Computed values

1. bare Cu(111), C atom (bonded to 3 H and C; 3.5 Å above the adsorbate-free surface's top heavy atom; one of 3 alike) of intact adsorbed Si(OEt)4, coverage 0.67 per nm²: PBEsol ΔSCF on r2SCAN+rVV10 geometries (remark: its lab check passed, but had no case like this) C 1s binding energy (referenced to the Fermi level, calibrated to one measured line) 285.03 eV
2. bixbyite In2O3 [Ia-3], Be on In's site, charge 0, spin 1/2, on the In site with 6 O at a mean 2.19 Å, about C1 symmetry, nucleus: O with 3 In at 2.18 to 2.25 Å, with the most spin: hybrid DFT (HSE06) (remark: a lower, rearranged state exists) smallest-magnitude principal value of the ¹⁷O hyperfine tensor 76.7 MHz, ¹⁷O HFC principal value Aii (second largest in magnitude) 77.4 MHz, largest-magnitude principal value of the ¹⁷O hyperfine tensor -305 MHz, core-polarization contribution to the ¹⁷O isotropic hyperfine coupling constant 110 MHz